DFT results

Formula, Case, Functional, Remark, Calculated change in the band gap on doping (between the host-like band edges) [eV]
"P-doped SnO₂ (P42/mnm, 2.08% of Sn sites substituted, 5.7×10²⁰ cm⁻³)", "neutral dopants in a periodic supercell, undoped r2SCAN lattice parameters, without SOC", LAK on r²SCAN geometries, the same calculation in HSE06 missed its lab check, -0.181
"2H-MoS₂:Te (P63/mmc, 6.25% S-site substitution, [Te] = 2.3×10²¹ cm⁻³)", "bulk layered material, ordered neutral dopants, lattice constants fixed at pristine r2SCAN+rVV10 values, SOC neglected", HSE06 on r²SCAN+rVV10 geometries, this method missed its lab check; other states lie between the host-like edges, -0.135
"Ti-doped 3C-SiC (F-43m, 7.6×10²⁰ cm⁻³, 1.56% of Si sites substituted)", "neutral dopants in a periodic supercell, undoped r2SCAN lattice parameters, without SOC", HSE06 on r²SCAN geometries, this method missed its lab check, 0.046
"Ge-doped BP (F-43m, 3.12% of B sites substituted, 1.3×10²¹ cm⁻³)", "neutral dopants in a periodic supercell, undoped r2SCAN lattice parameters, without SOC", TASK on r²SCAN geometries, the same calculation in HSE06 missed its lab check, -0.102
heavily doped GaP (F-43m) with 1.56% substitution of P by C ([C] = 3.9×10²⁰ cm⁻³), "neutral dopants in a periodic supercell, undoped r2SCAN lattice parameters, without SOC", LAK on r²SCAN geometries, the same calculation in HSE06 missed its lab check, -0.003
4H-SiC (space group P6₃mc) in which Cd replaces 2.78% of the C atoms (1.3×10²¹ cm⁻³), "neutral dopant in a periodic supercell, hexagonal site with 4 Si neighbors, undoped r2SCAN lattice parameters, 3m site symmetry, without SOC", TASK on r²SCAN geometries, "not checked against measurements; another form is close in energy, and other methods may prefer it", 0.250
heavily doped GaSb (F-43m) with 3.12% substitution of Ga by Tl ([Tl] = 5.5×10²⁰ cm⁻³), "regular array of uncharged dopant atoms, r2SCAN+rVV10-optimized cell of the undoped host, spin-orbit effects omitted", LAK on r²SCAN geometries, the same calculation in HSE06 missed its lab check, -0.036
Mo_Ge-doped rutile-type GeO₂ (P42/mnm) at 4.17% Ge-site occupancy (1.5×10^21 cm^-3), "neutral dopants in a periodic supercell, undoped r2SCAN lattice parameters, without SOC", TASK on r²SCAN geometries, not checked against measurements; other states lie between the host-like edges, 0.209